[LDA] Mg2Hg4S2TeSe3 (space group Cm) (remark: doubtful: it includes the strain energy of another functional's geometry): ΔE_mix vs. P3m1 MgHg2STe2 and P3m1 MgHg2SSe2 = -5.391 meV/atom